First-principles data

[rev-vdW-DF2] Ru(CO)2 on O-precovered Ru(0001) (9.8 O/nm²), 1.02 nm² cell: shortest adsorbate-surface Ru-Ru bond length = 2.70 Å, longest ruthenium-carbon bond length in the adsorbate = 1.85 Å, longest carbon-oxygen bond length in the adsorbate = 1.16 Å